First-principles data

With HSE06, we obtain for an Y dopant on an In site in bixbyite indium(III) oxide (Ia-3) (In site with C2 symmetry, charge state +2) a minimum principal value of the onsite force-constant tensor Φii of the yttrium atom of 15.9 eV/Å², an intermediate principal on-site spring constant k_mid of yttrium of 20.9 eV/Å² and an on-site IFC of Y (stiffest axis) of 25.0 eV/Å². Calculations on an Y dopant on a Si site in zinc-blende silicon carbide (+1 charge state with 2 unpaired e⁻) with r2SCAN yield a minimum principal value of the onsite force-constant tensor Φii of the yttrium atom of 15.6 eV/Å², an intermediate principal on-site spring constant k_mid of yttrium of 17.1 eV/Å² and an on-site IFC of Y (stiffest axis) of 18.7 eV/Å².